Calculated properties

Cs3Ag2CaCl9 (P-3m1) by r²SCAN+rVV10 -> 450 nm reflectance 2 %, 550 nm reflectance 12 %, 633 nm reflectance 13 %, 650 nm reflectance 10 %
SrGa2(P2O7)2 (P-1) by r²SCAN -> formation enthalpy -2.5 eV per atom
C₃₄H₄₄ (P1̄, No. 2) by r²SCAN+rVV10 -> computed Eg 1.6 eV
Nb4W5Mo (P4/mmm) by r²SCAN -> D(EF) 0.44 per eV per atom